DFT results

| crystal | space group | method | reciprocal of the direction-averaged inverse hole effective mass [m_e] | shear modulus (VRH average) [GPa] | Hill-averaged Young's modulus [GPa] | stiffness matrix element C11 [GPa] | stiffness matrix element C12 [GPa] |
|---|---|---|---|---|---|---|---|
| Sc3In3GaN7 | No. 160 | DFT-PBEsol | 0.466 | 114.2 | 287.5 | 372.5 | 129.0 |